Calculated properties

formula  symmetry  case  method  V/N [Å³/atom]
InAu2PbSn2  R3m  -  DFT-r2SCAN  25.7
PtCu  P4mm  -3% uniaxial strain along [100]  DFT (LDA)  12.9
Mn3Ni6InGa2  P-3m1  -1.2% biaxial strain in the (0001) plane  MACE-MPA-0 (machine-learned potential)  12.7
Gd3Ni6Pb2  Im-3m  -  PBE+U  18.2
HfMo3N4  P2/m  -  SevenNet-0 (machine-learned potential)  10.4
Cd3ZnS2Se2  Pm  -1.5% uniaxial strain along [010]  DFT-PBE  26.1
Ti2PdAu  Pmm2  +1.5% uniaxial strain along [001]  PET-MAD-S 1.6 (machine-learned potential)  16.1
Au4Cu  R-3m  -  DFT-PBE  16.9
Ga3Al3P5As  Pmm2  -  DFT-PBE  21.3
Ca2MgPdCu  Imm2  -  DFT-PBEsol  22.1
Sn2GeSi  Pm  -2% uniaxial strain along [001]  DFT-PBEsol  27.8
Co4Ge7Si  C2  -1.5% uniaxial strain along [100]  PET-OMat-S (machine-learned potential)  14.3